Simulation summary

Compound & Space group & System & Functional & Remark & Result & experiment \\
\hline
tetragonal HfZr$_2$N$_4$ & I$\bar{4}$2d & - & r2SCAN & - & shear elastic modulus 113 GPa; Young's modulus E 285 GPa & - \\
AgCdAuSnS4 & I-4 & - & r²SCAN+rVV10 & - & volumetric mass density 5.74 g/cm3; E$_{coh}$ per atom 3.36 eV atom⁻¹ & - \\
β-tetraphosphorus trisulfide diiodide & - & (0 1 0)-oriented surface & r²SCAN+rVV10 & - & E$_{surf}$ 0.16 J m⁻² & - \\
wolframite-type magnesium tungstate & - & ion: O, by: vacancy, directions: 1 & r²SCAN (on a learned potential's structures, which DFT didn't relax again where its forces were small, with any size correction from that potential's own relaxations) & - & O vacancy migration barrier along the lowest-energy path 1.08 eV & - \\
triclinic CrZr$_{31}$O$_{15}$N$_{33}$ & P1 & neutral nitrogen vacancy, μ_N at the N-rich limit & r2SCAN & - & E$_{form}$ 0.76 eV & - \\
RbNbO3 & P4mm & - & r2SCAN & - & total magnetic moment per atom 0.00 Bohr magnetons per atom & - \\
tetragonal Ta$_2$NbTe$_2$ & I4/mmm & (0 0 1)-oriented surface & r²SCAN+rVV10 & - & E$_{surf}$ 0.25 J m⁻² & - \\
tetragonal Na$_2$Zn$_5$S$_6$ & P$\bar{4}$m2 & face: (1 0 0) & r²SCAN+rVV10 & - & γ_(100) for the most stable termination 0.66 J m⁻² & - \\
Er2RhSi3 & Fmmm & (102) surface & r²SCAN+rVV10 & - & E$_{surf}$ 1.74 J m⁻² & - \\
PuBO3 & R-3c & - & r2SCAN & the magnetic order is undecided & total magnetic moment per atom 1.00 Bohr magnetons per atom & - \\
hexagonal La$_3$TaS$_7$ & P6$_3$ & - & DD-r²SCANH with spin-orbit coupling & - & computed electronic band gap 2.71 eV & - \\
monoclinic Zn$_3$Ga$_6$Ge$_2$SiAs$_3$P$_9$ & Cm & - & r2SCAN & - & V/N 20.5 Å3/atom & - \\
orthorhombic ZnBeS$_2$ & Pna2$_1$ & - & r2SCAN & no self-trapped carrier was found & self-trapping energy E$_{ST}$ of a hole 0.00 eV & - \\
trigonal Na$_2$La$_2$Th$_5$ & P$\bar{3}$m1 & - & r²SCAN+rVV10 & - & bulk modulus K 31 GPa & - \\
Al3Si33BC36 & Cm & - & r2SCAN & - & bulk modulus K 222 GPa & - \\
cubic bismuth oxide & Pa$\bar{3}$ & - & r²SCAN+rVV10 & - & formation energy -1.30 eV atom⁻¹ & Bi2O3 (monoclinic, P21/c): formation enthalpy = -574 kJ/mol (298 K) \\
orthorhombic TiWN$_2$ & Pnma & - & r2SCAN & - & computed electronic band gap 0.00 eV & - \\
Nb6O & P-1 & (111) surface & r2SCAN & - & E$_{surf}$ 2.35 J m⁻² & - \\
Ir2CuB & P63/mmc & (10-10) surface & r2SCAN & - & WF 5.33 eV & - \\
monoclinic Ac$_4$PoTe$_5$ & P2$_1$/c & - & HSE06 & - & computed smallest direct gap 0.91 eV & - \\
IrCu & R-3m & - & r2SCAN & - & V/N 13.1 Å3/atom & - \\
monoclinic Zr$_4$GaSi$_3$ & Cm & (2 2 $\bar{1}$)-oriented surface & r2SCAN & - & E$_{surf}$ 1.70 J m⁻² & - \\
orthorhombic K$_2$HfGeO$_5$ & Cmcm & - & r²SCAN+rVV10 & - & total magnetic moment per atom 0.00 Bohr magnetons per atom & - \\
tetragonal Tl$_2$Mg$_4$Cd$_2$Te$_7$ & I$\bar{4}$m2 & - & r2SCAN & - & total magnetic moment per atom 0.00 Bohr magnetons per atom & - \\
hexagonal Mg$_5$Tl$_3$ & P6$_3$/mcm & - & r2SCAN & - & total magnetic moment per atom 0.00 Bohr magnetons per atom & - \\
tetragonal zinc tin phosphide & P$\bar{4}$m2 & - & r²SCAN+rVV10 & - & Wulff shape elongation 1; equilibrium crystal shape (ECS) flatness 1.12; dominant facet family's share of the equilibrium crystal shape (ECS) area 28 %; Wulff-averaged surface energy 0.99 J m⁻²; formation energy at a particle size of 5 nm -0.089 eV atom⁻¹; sphericity of the equilibrium crystal shape 0.97 & - \\
monoclinic Mn$_2$Ni$_3$Ga & C2/m & (1 0 $\bar{1}$)-oriented surface & r2SCAN & - & WF 4.65 eV & - \\
Li2MgTi3O8 & P4332 & - & r2SCAN & - & computed electronic band gap 3.44 eV & - \\
orthorhombic LiMg$_2$AlTeSe$_3$ & Pmn2$_1$ & - & r²SCAN+rVV10 & - & shear elastic modulus 17 GPa; Young's modulus E 44 GPa & - \\
infinite-layer BaFeO$_2$ & - & - & r²SCAN+U & - & volumetric mass density 5.93 g/cm3; decomposition energy (negative if stable) 49 meV/atom & - \\
Heusler TmAu$_2$In & Fm$\bar{3}$m & - & r2SCAN & - & formation energy -0.78 eV atom⁻¹ & - \\
tetragonal BeGeAs$_2$ & P4$_1$2$_1$2 & - & r2SCAN & - & bulk modulus K 69 GPa & - \\